First-principles data

Calculations on FeBe3 (211) (space group Pm-3m) with GGA-PBE yield a surface energy of 2.65 J/m2.
With HSE, we obtain for NeWS2 (space group P-6m2) a calculated least direct gap of 2.32 eV.
With HSE, we obtain for Cu2Mg3S4 (space group R-3m) a calculated band gap of 2.82 eV.
With r²SCAN, we obtain for TbNiSi3 (space group Cmmm) a volume of 16.3 Å³/atom.
With r2SCAN+rVV10, we obtain for Sb2TeS2 (space group Pnma) a net magnetic moment of 0.00 μB/atom.
With LDA, we obtain for Tl in Cu at 310 °C and +1.5 GPa (remark: positive pressure is hydrostatic tension) an exchange barrier of 0.313 eV, a solute's relaxation volume of 11.8 Å³, an attempt frequency of 2.20 THz and a log10 of the solute's D in cm²/s of -16.43.
Calculations on the (001) surface of cesium tetrabromopalladate (Cs2PdBr4) (space group P4/mmm) with r2SCAN+rVV10 yield a surface energy of 0.27 J/m2.
Calculations on KAg2SbS4 (space group I-42m) with r²SCAN yield a density of 4.13 g/cm³, an energy above competing phases of -1 meV/atom and a cohesive energy of 3.11 eV/atom.